formula; space group; system; experimental value; functional; remark; result
ordered SnTe0.75S0.25; Pm-3m, No. 221; -; -; LDA (VWN); doubtful: it includes the strain energy of another functional's geometry; energy relative to the composition-weighted average of SnTe and SnS in their Fm-3m forms 60.78 meV/atom
ordered Hf0.5Zr0.5O2; Pmmn, No. 59; (010) facet, film 3.6 angstroms in thickness; -; DFT (LDA); doubtful: it includes the strain energy of another functional's geometry; surface energy σ 1.4 J/m^2
AlInN6Sc3Y; Cm, No. 8; -; -; DFT-PBEsol; -; "ρ_calc 5.382 g cm⁻³; mean nearest-neighbor separation 2.164 angstrom; a 10.46 angstrom; lattice parameter b 3.183 angstrom; lattice constant c 9.219 angstrom; β (conventional cell) 115.3 deg"
FeNiI4; P21/m; -; -; DFT (r2SCAN); doubtful: it includes the strain energy of another functional's geometry; E_form -0.5 eV atom⁻¹
Ag3Pd; I4/mmm, No. 139; (100) facet, film 6.2 angstroms in thickness; -; DFT-PBE; -; density of electronic states g(E) within roughly 0.2 eV on either side of the Fermi level 0.307 states/eV per atom
Fe3Sn; P6_3/mmc, No. 194; neutral antisite iron on the tin sublattice (Fe_Sn), 24 atoms per supercell; -; DFT-PBEsol; -; "density of electronic states g(E) within roughly 0.4 eV on either side of the Fermi level 0.908 states/eV per atom; spin polarisation near the Fermi level -32.18 %; cell spin magnetic moment 42.44 μ_B; highest spin moment of any atom 2.734 μ_B"
ordered Hf0.5Zr0.5As2; Pmn2_1, No. 31; -; -; DFT-PBE; -; calculated energy gap 0.0 eV
MgO; F-43m; (110) surface, 6.5 Å film; MgO (Fm-3m): mean surface energy = 1 J/m² (298 K, in vacuum); DFT-PBEsol; doubtful: it includes the strain energy of another functional's geometry; surface energy σ 1.4 J/m^2